Simulation summary

We ran r²SCAN+rVV10 on a neutral Se vacancy defect (site 5 of 8) in Cd3Pb4Se8Sn (space group Pm, monoclinic) (32 atoms per supercell, pure elements as reference) (remark: doubtful: it includes the strain energy of another functional's geometry) and found that its defect formation energy is 2.25 eV.
When a neutral Ba vacancy in Ba2GeTe2F2 (space group P-4m2) (28-atom cell, from the pure elements) is calculated with rev-vdW-DF2 (remark: doubtful: it includes the strain energy of another functional's geometry), the defect formation energy is 5.07 eV.
We ran PBEsol on a neutral Ag vacancy defect in AgAl7Ca2 (space group P4mm, tetragonal) (40 atoms per supercell, pure elements as reference) and found that its defect formation energy is 1.38 eV.
We ran HSE06 on a neutral In vacancy defect in AlIn2Sc5 (space group I4/mmm, tetragonal) (32 atoms per supercell, pure elements as reference) (remark: doubtful: it includes the strain energy of another functional's geometry) and found that its defect formation energy is 2.35 eV.
When a neutral Cu vacancy defect in AlCuF6 (space group R-3, rhombohedral) (32 atoms per supercell, pure elements as reference) is calculated with r²SCAN+D3(BJ) (remark: doubtful: it includes the strain energy of another functional's geometry), the defect formation energy is 10.29 eV.
When a neutral Ga vacancy (site 1 of 2) in GaAl2As3 (space group Pm) (24-atom cell, from the pure elements) is calculated with PBEsol (remark: doubtful), the defect formation energy is 3.44 eV.
When a neutral Au-on-Se antisite defect (next to 2 Cr and 1 Se) in AuCrSe4 (space group P2/m, monoclinic) (24 atoms per supercell, pure elements as reference) is calculated with PBEsol, the defect formation energy is 1.22 eV.
We ran r2SCAN on a neutral Co-on-Cu antisite in CoCuO3 (space group R-3) (40-atom cell, from the pure elements) (remark: doubtful: the cells may be in different spin or electronic states, so their differences needn't come from the stated change) and found that its defect formation energy is -3.51 eV.
We ran MACE-MPA-0 (machine-learned potential) on a neutral P interstitial in Cu2P3Zr2 (space group P-1, triclinic) (28 atoms per supercell, pure elements as reference) and found that its defect formation energy is 1.87 eV.
We ran HSE06 on a neutral Cs vacancy defect in Cs2SnTe4Zn2 (space group P-1, triclinic) (27 atoms per supercell, pure elements as reference) (remark: doubtful: it includes the strain energy of another functional's geometry) and found that its defect formation energy is 2.27 eV.
We ran SCAN on a neutral Ta vacancy defect (next to 1 Nb and 7 W) in NbTa3W8 (space group P3m1, trigonal) (36 atoms per supercell, pure elements as reference) (remark: doubtful: it includes the strain energy of another functional's geometry) and found that its defect formation energy is 4.24 eV.
When a neutral In vacancy defect (site 3 of 5) in As2In5NP2 (space group Cm, monoclinic) (30 atoms per supercell, pure elements as reference) is calculated with r²SCAN+D3(BJ)-ATM (remark: doubtful: it includes the strain energy of another functional's geometry), the defect formation energy is 3.30 eV.
When a neutral Fe vacancy (site 1 of 2) in Ta4CrFe3 (space group P4/mmm) (32-atom cell, from the pure elements) is calculated with r2SCAN, the defect formation energy is 1.96 eV.
We ran LDA on a neutral Ga-on-Ni antisite defect (site 2 of 3) in GaLa2Ni4Si3 (space group P-4m2, tetragonal) (30 atoms per supercell, pure elements as reference) (remark: doubtful: it includes the strain energy of another functional's geometry) and found that its defect formation energy is 0.06 eV.
When a neutral Pd vacancy defect in AlGaPdRu (space group Pmmm, orthorhombic) (32 atoms per supercell, pure elements as reference) is calculated with PET-OMAD-S (machine-learned potential), the defect formation energy is 1.56 eV.
When a neutral As vacancy defect in As3Bi (space group R-3m, rhombohedral) (32-site supercell, μ_As at the As-rich limit) is calculated with PBEsol, the defect formation energy is 0.99 eV.
When a neutral C-on-N antisite defect in CCrNTi (space group P-1, triclinic) (32 atoms per supercell, pure elements as reference) is calculated with r2SCAN (remark: doubtful: it includes the strain energy of another functional's geometry), the defect formation energy is 3.07 eV.
When a neutral Al vacancy in Ag5Al4 (space group I4/mmm) (27-atom cell, Al-rich) is calculated with HSE06 (remark: doubtful: it includes the strain energy of another functional's geometry), the defect formation energy is 0.09 eV.
When a neutral Cu vacancy in LaCu2Ga3 (space group P6/mmm) (36-atom cell, from the pure elements) is calculated with PBEsol, the defect formation energy is 0.42 eV.
When a neutral Hf vacancy (site 1 of 2) in Hf3NbC4 (space group Cmmm) (32-atom cell, from the pure elements) is calculated with HSE06 (remark: doubtful: it includes the strain energy of another functional's geometry), the defect formation energy is 8.29 eV.
When a neutral Ga vacancy defect in GaMgPt2 (space group I4/mmm, tetragonal) (32 atoms per supercell, pure elements as reference) is calculated with optB88-vdW (remark: doubtful: it includes the strain energy of another functional's geometry), the defect formation energy is 0.89 eV.
When a neutral O vacancy defect (site 1 of 12) in Al5CdGa5O16 (space group Cm, monoclinic) (27 atoms per supercell, pure elements as reference) is calculated with r2SCAN, the defect formation energy is 4.27 eV.
When a neutral Zr vacancy defect in As4La2ScZr (space group P2/m, monoclinic) (32 atoms per supercell, pure elements as reference) is calculated with r²SCAN+SOC (remark: doubtful: it includes the strain energy of another functional's geometry), the defect formation energy is 4.78 eV.
When a neutral Ga vacancy (site 2 of 3) in InGa3As4 (space group P3m1) (32-atom cell, from the pure elements) is calculated with PBEsol+D3 (remark: doubtful: it includes the strain energy of another functional's geometry), the defect formation energy is 3.23 eV.
We ran PBEsol on a neutral S-on-Si antisite in BaAg2SiSTe3 (space group P1) (32-atom cell, from the pure elements) and found that its defect formation energy is 2.05 eV.
When a neutral Mg vacancy defect in BCoMg (space group P4/nmm, tetragonal) (24 atoms per supercell, pure elements as reference) is calculated with SevenNet-0 (machine-learned potential) (remark: doubtful: it relaxed to a cell whose proportions differ from the given one's by over 8%), the defect formation energy is 1.39 eV.
When a neutral Ga-on-P antisite defect (next to 2 Ga and 2 In) in As3GaIn4P2 (space group P1, triclinic) (30 atoms per supercell, pure elements as reference) is calculated with r2SCAN (remark: doubtful), the defect formation energy is 1.99 eV.
When a neutral In vacancy (site 4 of 5) in ScIn5N6 (space group P3m1) (36-atom cell, from the pure elements) is calculated with WC (remark: doubtful: it includes the strain energy of another functional's geometry), the defect formation energy is 6.39 eV.
When a neutral Cu-on-Al antisite defect (10-fold site) in Al8Cu4Yb (space group Immm, orthorhombic) (26 atoms per supercell, pure elements as reference) is calculated with HSE06 (remark: doubtful: it includes the strain energy of another functional's geometry), the defect formation energy is -0.43 eV.
When a neutral Mg-on-Pd antisite (site 1 of 3) in Mg2Pd3Sn2 (space group R3m) (28-atom cell, from the pure elements) is calculated with PET-OMAD-S (machine-learned potential), the defect formation energy is 1.93 eV.
When a neutral H vacancy defect in FH2K3 (space group I4/mmm, tetragonal) (30 atoms per supercell, pure elements as reference) is calculated with BLYP (remark: doubtful: it includes the strain energy of another functional's geometry), the defect formation energy is 1.28 eV.
When a neutral Sr vacancy defect in CaGa3Pt4Sr2 (space group P-4m2, tetragonal) (30 atoms per supercell, pure elements as reference) is calculated with HSE06 (remark: doubtful: it includes the strain energy of another functional's geometry), the defect formation energy is 2.62 eV.